First-principles data

PET-OMAD-S (machine-learned potential) predicts that ZnSiN2 in P3m1 (+1.6% uniaxial strain along [1-100]) has an E(ε) − E(0) of 2.118 meV/atom and a uniaxial normal stress (compression negative) of 4.110 GPa.
MACE-MPA-0 (machine-learned potential) gives Ba2ZrTaO6 in P4/mmm (+2% uniaxial strain along [100], other dimensions held) an E(ε) − E(0) of 4.863 meV/atom and a uniaxial normal stress (compression negative) of 5.085 GPa.